First-principles data

Rh(CCHCHCHCH)(CO)$_{2}$ (with cyclic CCHCHCHCH) adsorbed on the Rh(211) slab was studied in optB88-vdW//rev-vdW-DF2 (remark: the same calculation in rev-vdW-DF2 missed its lab check), where its formation energy (against Rh(s), CH4(g), H2O(g) and H2(g)) equals 6.02 eV.
the chlorine-on-oxygen substitutional defect in InGaZnO$_{4}$ (amorphous, low density, 4.75 g/cm³) (at an O site originally bonded to Ga at 1.81 Å, In at 2.05 Å, In at 2.21 Å, Fermi level at the conduction band minimum, against ½Cl2 and ½O2) was studied in HSE06 (relaxed in HSE06) (remark: a learned potential made the glass; not checked against measurements; one site in one model; may include the glass's own relaxation), where its formation energy (charge +1) equals 1.59 eV.
Ir(PF3)2 adsorbed on Al/Ir-terminated IrAl(110) was studied in optB88-vdW//rev-vdW-DF2 (remark: the same calculation in rev-vdW-DF2 missed its lab check), where its formation energy (against Ir(s), HF(g), PH3(g) and H2(g)) equals -5.59 eV.
Within r²SCAN, chlorine substituting for oxygen in amorphous indium gallium zinc oxide (In:Ga:Zn = 1:1:2) (mean over sites, Fermi level at the conduction band minimum, against ½Cl2 and ½O2) (remark: a learned potential made the glass; not checked against measurements) is found to have a formation energy (charge +1) of 1.32 eV.